Q: What does r²SCAN give for Ba2La2MgW2O12 (R-3)?
A: The volume is 13.5 Å³ per atom.